Calculated properties

1. Hf2ZrS6, sheet: PBEsol average in-plane Young's modulus of the sheet 78.45 N/m
2. HAlO$_{2}$, nanosheet: PBE+D4 average in-plane Young's modulus of the sheet 178.4 N/m
3. B4PN3, sheet: GFN1-xTB (tight binding) average in-plane Young's modulus of the sheet 195.8 N/m
4. Hf3SeS5, sheet: PBEsol average in-plane Young's modulus of the sheet 79.27 N/m